Calculated properties

Al4Sb3As in P-43m, B substituting for Sb, alloy with an ordered atomic arrangement by DD-RSH-CAM => distance from the B atom to its nearest neighbour, Al (charge -1) 2.17 Å, displacement of the B atom from the lattice site (charge -1) 0.02 Å, distance from the B atom to its nearest neighbour, Al (charge -2) 2.10 Å, displacement of the B atom from the lattice site (charge -2) 0.02 Å